cubic SnNbBa₂O₆ (Fm3̄m, #225) / BEEF-vdW / polycrystalline transverse sound velocity 3.179 km/s / elastic-constant Debye temperature TD 423.1 K
monoclinic PdSrO₃ (C2/m, #12) / PBEsol / polycrystalline transverse sound velocity 2.435 km/s / elastic-constant Debye temperature TD 342.3 K
monoclinic ordered Ba₀.₇₅Sr₀.₂₅ZnIn (Pm, #6) / PET-OMAD-S (machine-learned potential) / polycrystalline transverse sound velocity 1.704 km/s / elastic-constant Debye temperature TD 187.4 K
Ag2CuAl (Pmmm) / PBEsol / polycrystalline transverse sound velocity 1.931 km/s / elastic-constant Debye temperature TD 263.9 K
orthorhombic PtRhMoW (Pmmm, #47) / HSE06 / polycrystalline transverse sound velocity 3.327 km/s / elastic-constant Debye temperature TD 450.0 K
rhombohedral GaNiCu₃Zr (R3m, #160) / PBEsol / polycrystalline transverse sound velocity 2.616 km/s / elastic-constant Debye temperature TD 369.7 K
HfZrSn2O8 (C2) / SevenNet-l3i5 (machine-learned potential) / polycrystalline transverse sound velocity 3.029 km/s / elastic-constant Debye temperature TD 442.8 K
monoclinic SnRbH (P2₁/m, #11) / PBEsol / polycrystalline transverse sound velocity 1.441 km/s / elastic-constant Debye temperature TD 155.1 K